C dangling bond back-bonded to three Si atoms near the interface of SiO₂ on the polar faces of 4H-SiC (model 3), 0.7 Å into the 4H-SiC from interface 2, the C face, (000-1), of 4H-SiC against SiO2, total charge +1, reaction: C-H → bare C + H in a nearby bond; HISS + transition-state theory with a kT/h prefactor (remark: one path at one site in one model; the bonds that change differ from those named; the same calculation in HSE06 missed its lab check); log10 of the ZPE-corrected forward rate constant in s⁻¹ at 125 °C -24.8; log10 of the ZPE-corrected forward rate constant in s⁻¹ at 400 °C -9.2